Computed values

At the HSE06 hybrid DFT level, BaTa2O6 [Pbam] shows an a of 6.077 Å, a b-axis lattice constant of 10.51 Å, a lattice constant c of 3.908 Å, a ρ_calc of 7.924 g cm⁻³, a mean nearest-neighbour (NN) spacing of 2.011 Å and a mean Ba–neighbor distance (10 nearest neighbors) of 2.865 Å. Experiment gives BaTa2O6 (hexagonal, P6/mmm) a density of 7.65 g/cm³ (experimental density).